compound; system; functional; remark; result
H_i defect in amorphous In-Ga-Zn oxide, cation ratio In:Ga:Zn = 4:2:3; mean value over the sites; r2SCAN + transition-state theory; "a learned potential made the glass; not checked against measurements; in r2SCAN it would probably ionise first at some sites"; "log10 of the hop rate (s⁻¹) for the lowest-barrier H jump between metal atoms, charge state -1, 100 °C 3.1; log10 of the hop rate (s⁻¹) for the lowest-barrier H jump between metal atoms, charge state -1, 250 °C 5.9; log10 of the hop rate (s⁻¹) for the lowest-barrier H jump between metal atoms, charge state -1, 400 °C 7.5"
O-site H (H_O) in a low-density amorphous InGaZnO4 model (5.53 g/cm³); mean value over the sites; HSE06 + transition-state theory with r2SCAN prefactors; "a learned potential made the glass; not checked against measurements"; "log10 of the hop rate (s⁻¹) for the lowest-barrier jump of metal-bound H to form a hydroxyl, charge state +1, 100 °C -0.9; log10 of the hop rate (s⁻¹) for the lowest-barrier jump of metal-bound H to form a hydroxyl, charge state +1, 250 °C 3.1; log10 of the hop rate (s⁻¹) for the lowest-barrier jump of metal-bound H to form a hydroxyl, charge state +1, 400 °C 5.4"
single hydrogen atom at an oxygen vacancy site in a-In2O3; mean value over the sites; HSE06 + transition-state theory with r2SCAN prefactors; "a learned potential made the glass; not checked against measurements; in r2SCAN it would probably ionise first at most sites"; "log10 of the hop rate (s⁻¹) for the lowest-barrier H jump between metal atoms, charge state +1, 100 °C -10.6; log10 of the hop rate (s⁻¹) for the lowest-barrier H jump between metal atoms, charge state +1, 250 °C -3.7; log10 of the hop rate (s⁻¹) for the lowest-barrier H jump between metal atoms, charge state +1, 400 °C 0.1"
an O vacancy holding two H in amorphous Ga2O3; mean over sites; HISS + transition-state theory with r2SCAN prefactors; "a learned potential made the glass; not checked against measurements"; "log10 of the hop rate (s⁻¹) for the lowest-barrier H jump between metal atoms, charge state 0, 100 °C 0.9; log10 of the hop rate (s⁻¹) for the lowest-barrier H jump between metal atoms, charge state 0, 250 °C 4.4; log10 of the hop rate (s⁻¹) for the lowest-barrier H jump between metal atoms, charge state 0, 400 °C 6.3"
V_O-2H complex in a-InGaZnO with In:Ga:Zn = 1:4:1; mean value over the sites; HSE06 (relaxed in HSE06) + transition-state theory with r2SCAN prefactors; "a learned potential made the glass; not checked against measurements"; "log10 rate constant (s⁻¹) for the lowest-barrier formation of H2 from two metal-bound H, q = 0, T = 100 °C -5.6; log10 rate constant (s⁻¹) for the lowest-barrier formation of H2 from two metal-bound H, q = 0, T = 250 °C -0.2; log10 rate constant (s⁻¹) for the lowest-barrier formation of H2 from two metal-bound H, q = 0, T = 400 °C 2.9"
two H sitting in one O vacancy of amorphous In-Zn oxide having In:Zn = 1:2; mean value over the sites; HSE06 (relaxed in HSE06) + transition-state theory with r2SCAN prefactors; "a learned potential made the glass; not checked against measurements"; "log10 of the hop rate (s⁻¹) for the lowest-barrier H jump between metal atoms, charge state 0, 100 °C 5.8; log10 of the hop rate (s⁻¹) for the lowest-barrier H jump between metal atoms, charge state 0, 250 °C 8.0; log10 of the hop rate (s⁻¹) for the lowest-barrier H jump between metal atoms, charge state 0, 400 °C 9.2"
interstitial H2 molecule in 2:3:1 amorphous In-Ga-Zn oxide (ratio In:Ga:Zn); void-adjacent site average; r2SCAN + transition-state theory; "a learned potential made the glass; not checked against measurements"; "log₁₀(k/s⁻¹), H2 to M–H + hydroxyl via the lowest barrier, charge state 0, 100 °C 4.5; log₁₀(k/s⁻¹), H2 to M–H + hydroxyl via the lowest barrier, charge state 0, 250 °C 6.5; log₁₀(k/s⁻¹), H2 to M–H + hydroxyl via the lowest barrier, charge state 0, 400 °C 7.7"
single H substituting for one O in amorphous Ga–Zn oxide of composition Ga:Zn = 1:1; mean value over the sites; HISS + transition-state theory with r2SCAN prefactors; "a learned potential made the glass; not checked against measurements"; "log10 of the hop rate (s⁻¹) for the lowest-barrier H jump between metal atoms, charge state +1, 100 °C -13.4; log10 of the hop rate (s⁻¹) for the lowest-barrier H jump between metal atoms, charge state +1, 250 °C -5.8; log10 of the hop rate (s⁻¹) for the lowest-barrier H jump between metal atoms, charge state +1, 400 °C -1.5"
H interstitial in amorphous In-Zn-O (In:Zn = 2:1); mean value over the sites; HISS + transition-state theory with r2SCAN prefactors; "a learned potential made the glass; not checked against measurements; in r2SCAN it would probably ionise first at some sites; a larger cell would probably lower r2SCAN's barrier at some sites"; "log10 of the hop rate (s⁻¹) for the lowest-barrier H jump between metal atoms, charge state -1, 100 °C -1.2; log10 of the hop rate (s⁻¹) for the lowest-barrier H jump between metal atoms, charge state -1, 250 °C 2.9; log10 of the hop rate (s⁻¹) for the lowest-barrier H jump between metal atoms, charge state -1, 400 °C 5.2"
single H substituting for one O in amorphous In–Ga oxide of composition In:Ga = 1:5; mean value over the sites; HSE06 (relaxed in HSE06) + transition-state theory with r2SCAN prefactors; "a learned potential made the glass; not checked against measurements"; "log10 of the hop rate (s⁻¹) for the lowest-barrier H jump between metal atoms, charge state +1, 100 °C -6.5; log10 of the hop rate (s⁻¹) for the lowest-barrier H jump between metal atoms, charge state +1, 250 °C -0.9; log10 of the hop rate (s⁻¹) for the lowest-barrier H jump between metal atoms, charge state +1, 400 °C 2.2"
two H sitting in one O vacancy of amorphous In-Zn oxide having In:Zn = 1:1; mean value over the sites; HSE06 (relaxed in HSE06) + transition-state theory with r2SCAN prefactors; "a learned potential made the glass; not checked against measurements; a larger cell would probably lower r2SCAN's barrier at most sites"; "log10 rate constant (s⁻¹) for the lowest-barrier formation of H2 from two metal-bound H, q = 0, T = 100 °C -3.4; log10 rate constant (s⁻¹) for the lowest-barrier formation of H2 from two metal-bound H, q = 0, T = 250 °C 1.2; log10 rate constant (s⁻¹) for the lowest-barrier formation of H2 from two metal-bound H, q = 0, T = 400 °C 3.8"
an interstitial H2 molecule in amorphous In-Ga-Zn oxide (In:Ga:Zn = 2:1:3); mean over sites beside voids; HSE06 + transition-state theory with r2SCAN prefactors; "a learned potential made the glass; not checked against measurements"; "lg of the lowest-barrier H2 hop rate in s⁻¹ at 100 °C and charge 0 -1.7; lg of the lowest-barrier H2 hop rate in s⁻¹ at 250 °C and charge 0 2.3; lg of the lowest-barrier H2 hop rate in s⁻¹ at 400 °C and charge 0 4.6"